DFT results

The reaction C8H10N* + H2O → PhNMe2 + OH* at a full inhibitor layer of N,N-dimethylaniline (bound by PhNMe2 → C8H10N* + ½ H2; 2.0 per nm²) on clean W(110) (simulation cell cross-section 1.48 nm²) was studied in r2SCAN+rVV10, where its atoms-in-molecules (AIM) charge of the reacting N atom at the transition state equals -1.10 e, its atoms-in-molecules (AIM) charge of the reacting O atom at the transition state equals -1.20 e and its atoms-in-molecules (AIM) charge of the reacting H atom at the transition state equals 0.36 e.
The reaction [C6H5N]H* + MoO2(acac)2 → [C6H5N]MoO2(acac)* + Hacac (MoO2(acac)2 = bis(acetylacetonato)dioxomolybdenum) at a full inhibitor layer of aniline (bound by aniline + OH* → C6H6N* + H2O; 4.5 per nm²), less one molecule per cell, on amorphous Al2O3 with 7.2×10¹⁴ OH/cm² (simulation cell cross-section 1.11 nm²) was studied in r2SCAN+rVV10 (remark: one patch of a glass that a learned potential made; the slab has a lower form), where its atoms-in-molecules (AIM) charge of the reacting N atom at the transition state equals -1.54 e, its atoms-in-molecules (AIM) charge of the reacting H atom at the transition state equals 0.59 e, its atoms-in-molecules (AIM) charge of the reacting Mo atom at the transition state equals 2.69 e and its atoms-in-molecules (AIM) charge of the reacting O atom at the transition state equals -1.21 e.